Computed values

Formula, System, Theory, Nearest-neighbor Ta-O distance (charge state -1) [Å], Nearest-neighbor Ta-O distance (charge state -2) [Å]
normal spinel Al2MgO4, Ta_i center, HSE, 1.87, 1.98